Crystal; Space group; Method; Result
TiK2S3; C2/c; r2SCAN+rVV10; "nearest neighbours (Ti–S) 2.21 Å; nearest neighbours (K–S) 3.14 Å"
ZnCd4Se5; R3m; r2SCAN+rVV10; "nearest neighbours (Zn–Se) 2.44 Å; nearest neighbours (Cd–Se) 2.62 Å"